- non-crystalline InGaZnO4, Ga atom (bonded to 4 O; to 5 O without the defect; 2.19 Å from the defect) at an O vacancy (charge +2; the missing O was bonded to 2 In, 1 Ga and 1 Zn; nearest metals Ga at 2.2 Å, Zn at 2.4 Å, In at 2.4 Å, In at 3.0 Å and Zn at 3.4 Å): LAK on r2SCAN geometries (remark: such values missed their lab check; a learned potential made the glass) nuclear quadrupole coupling constant C_Q of ⁷¹Ga 26.0 MHz